Calculated properties

Within r2SCAN+SOC, electrons in Pb3O4 [P42/mbc] is found to have a Seebeck coefficient at 900 K (doping 1e+18 per cm³) of -523 μV/K, a Seebeck coefficient at 900 K (doping 1e+19 per cm³) of -328 μV/K and a Seebeck coefficient at 900 K (doping 1e+20 per cm³) of -150 μV/K. Within r2SCAN+U and HSE06, orthorhombic CaMnSiO4 [Pnma] is found to have a highest polar longitudinal frequency of 1027 cm-1. Within r2SCAN+U and HSE06, monoclinic MgFeCr4O8 [Cm] is found to have a static dielectric constant of 11.3. trigonal BaPdTeO6 [P312] was studied in DFT-r2SCAN, where its electronic permittivity equals 4.42, its ionic permittivity equals 5.75, its refractive index equals 2.10, its birefringence equals 0.427, its reflectance below the gap equals 0.126 and its electronic polarisability equals 17.5 Å³ per formula unit. Within DFT-r2SCAN, tetragonal Na6CeO5 [I4mm] is found to have a mean on site force constant (Na) of 65 N/m, a mean on site force constant (Ce) of 311 N/m and a mean on site force constant (O) of 115 N/m. stannite-type Cu2CdGeTe4 (T/K = 300) was studied in r2SCAN+rVV10, where its cubic forces at classical thermal displacements percent of harmonic equals 22, its four phonon percent of heat carrying phonons scattering equals 18 and its tunnelling percent of conductivity equals 2. Within r2SCAN+rVV10, CsYbSe2 [P63/mmc] (at 300 K) is found to have a lattice thermal conductivity (a) of 3.1 W/(m K), a lattice thermal conductivity (b) of 3.1 W/(m K) and a lattice thermal conductivity (c) of 2.0 W/(m K). Within DFT-r2SCAN, InGa3N4 [P3m1] (remark: signs depend on the cell's orientation) is found to have a piezoelectric stress coefficient (e15) of -0.39 C/m², a piezoelectric stress coefficient (e22) of 0.24 C/m², a piezoelectric stress coefficient (e31) of -0.38 C/m² and a piezoelectric stress coefficient (e33) of 0.74 C/m². Within DFT-HSE06, conduction electrons in monoclinic TbS2 [P21/c] is found to have a Seebeck coefficient at 600 K (doping 1e+18 per cm³) of -452 μV/K, a Seebeck coefficient at 600 K (doping 1e+19 per cm³) of -258 μV/K and a Seebeck coefficient at 600 K (doping 1e+20 per cm³) of -96 μV/K. orthorhombic UO2(OH)2 [Cmce] was studied in r2SCAN+rVV10, where its energy above hull equals 0.0 meV/atom, its cohesive energy equals 5.47 eV/atom, its density equals 6.87 g/cm³ and its formation energy with spin-orbit coupling equals -2.333 eV/atom. In the lab, UO2(OH)2 (Cmce) shows a density of 6.73 g/cm³ (α) and a formation enthalpy of -365.2 kcal/mol (α, 298 K). Within r2SCAN and PBEsol+U, monoclinic Ru2O5 [C2/m] is found to have a strongest infrared line of 495 cm-1, a strongest infrared line's intensity of 3479 km/mol, a total infrared intensity of 10485 km/mol and a highest polar longitudinal frequency of 840 cm-1. Within r2SCAN+SOC, orthorhombic antiperovskite Ba3SiO (remark: The undoped crystal's own electrons and holes change the coefficient by 10 μV/K or more up to 10¹⁹ per cm³ at 600 K and up to 10²⁰ at 900 K, and the second set's often at heavier doping and lower temperature too. Those values, of which some even have their sign reversed, hang on the gap, and on giving electrons and holes the same relaxation time. r2SCAN usually makes a gap too narrow. HSE06 gives these bands a gap of 0.60 eV) is found to have a undoped Seebeck coefficient (c, 300 K) of 322 μV/K, a undoped Seebeck coefficient (c, 600 K) of 188 μV/K and a undoped Seebeck coefficient (c, 900 K) of 111 μV/K.